PBEsol gives rhombohedral SnCs2TeO6 in R3 (remark: doubtful) a m_h* (harmonic average over directions) of 5.892 m₀.
N12-SX predicts that HgPb3S4 in P-43m has a m_h* (harmonic average over directions) of 0.839 m₀.
AK13 predicts that KAsTe2 in R3m has a m_h* (harmonic average over directions) of 1.149 m₀.
TASK predicts that tetragonal Pb2RaBaF8 in P4/mmm has a m_h* (harmonic average over directions) of 3.224 m₀.
PBEsol predicts that hexagonal Mg3BN3 (magnesium boronitride) in P63/m has a m_h* (harmonic average over directions) of 1.955 m₀, a G_VRH of 91.95 GPa, a Young's modulus E in the Hill approximation of 226.1 GPa, a ΔE relative to P63/mmc of -31.48 meV/atom and a Poisson's ratio (Voigt–Reuss–Hill average) of 0.230.
r²SCAN gives monoclinic Hg2Cd4Se4TeS in Cm (remark: doubtful: the gap is so narrow that the bands may be inverted) a m_h* (harmonic average over directions) of 0.121 m₀.
WC gives LiZrPdGa in F-43m a m_h* (harmonic average over directions) of 0.692 m₀.
PBEsol+D3(BJ) gives monoclinic SrH2PbO2BrCl in Cm (remark: doubtful) a m_h* (harmonic average over directions) of 2.190 m₀.
r2SCAN+SOC gives K2H2Te in C2/c (remark: doubtful) a m_h* (harmonic average over directions) of 2.051 m₀.
HSE06 predicts that monoclinic GaIn2AlO4F4 in Cm (remark: doubtful) has a m_h* (harmonic average over directions) of 6.322 m₀.
PBEsol gives tetragonal Na6S2Se in I4/mmm (remark: doubtful) a m_h* (harmonic average over directions) of 0.944 m₀.
BLYP gives Sc3InY2N6 in P3m1 a m_h* (harmonic average over directions) of 0.578 m₀.